{"formula": "HfMnZn2", "sg": "R3m", "xc": "r²SCAN", "largest site-resolved magnetic moment [Bohr magnetons]": 3.97, "saturation magnetization [T]": 0.32, "absolute value of the spin polarization at EF [%]": 19, "lowest energy among non-FM spin configurations, referenced to FM [meV per magnetic atom]": -109}